Q: What does transition-state theory on RPBE//r2SCAN+rVV10 give for the reaction O-Fe(acac)2* + H2O → O-Fe(OH)(acac)* + Hacac (co-reactant's ligand exchange; following O-H* + Fe(acac)3 → O-Fe(acac)2* + Hacac; the grafted Fe is bonded to one O of the surface) on α-cristobalite SiO2(101) with 4.9 single silanols per nm² (1.63 nm² cell) (remark: r2SCAN+rVV10 missed its lab check on barriers; a higher saddle may lie on the way; a lower path may exist)?
A: The log10(rate/s⁻¹) per free site from the gas at 1 Torr, 100 °C is -1.2, the log10(rate/s⁻¹) per free site from the gas at 1 Torr, 200 °C is -0.7, the log10(rate/s⁻¹) per free site from the gas at 1 Torr, 300 °C is -0.4, the log10(rate/s⁻¹) per free site from the gas at 1 Torr, 400 °C is -0.1, the log10 of the rate constant in s⁻¹ from the adsorbed state at 100 °C is 6.3 and the log10 of the rate constant in s⁻¹ from the adsorbed state at 200 °C is 7.6.